DFT results

Q: What does DFT-HSE06 give for Ge2As2Te (Cmc21)?
A: The computed band gap E_g is 0.58 eV.

Q: What does r2SCAN+rVV10 give for BaV₂Sb₂ (I4/mmm)?
A: The net spin moment is 1.20 μB per atom.

Task: estimate the r2SCAN with spin-orbit coupling in second variation result for FeMoF₆ (P4/m).
Answer: orbital moment m_L of the most magnetic atom calculated with r²SCAN 0.029 μ_B

Task: estimate the DFT-r2SCAN result for Sc₂PtAl₃ (R-3m).
Answer: formation energy -0.88 eV per atom

Q: What does DFT-r2SCAN give for Mg5Ag (P63/mmc)?
A: The formation energy is -0.02 eV per atom.

Task: estimate the r2SCAN+U result for Ag3W3F22 (P4/m) (remark: the magnetic order is undecided).
Answer: net spin moment 0.00 μB per atom

Task: estimate the DFT-r2SCAN result for InGaCm₂O₆ (P2₁/c).
Answer: maximum on-site magnetic moment 6.38 μ_B, saturation magnetisation μ_0M_s 0.00 T and lowest energy among non-FM spin configurations, referenced to FM -9 meV per magnetic atom

Q: What does DFT-r2SCAN give for RbRuO3 (P63/mmc)?
A: The crystal density is 4.77 g cm⁻³, the decomposition energy (negative if stable) is 18 meV/atom and the cohesive energy (E_coh) is 4.49 eV per atom.